Compound & Method & Remark & per-path rate constant for hopping along the foot of the step at 25 °C [s⁻¹] & per-path rate constant for hopping along the foot of the step at 100 °C [s⁻¹] & per-path rate constant for hopping along the foot of the step at 250 °C [s⁻¹] & per-path rate constant for hopping along the foot of the step at 400 °C [s⁻¹] \\
\hline
single Mg atom adsorbed at the B step edge (triangular microfacet) of Hf(0001) & transition-state theory on PBEsol & the same calculation in r2SCAN+rVV10 missed its lab check on barriers & 1.5e+08 & 1.1e+09 & 1.1e+10 & 3.7e+10 \\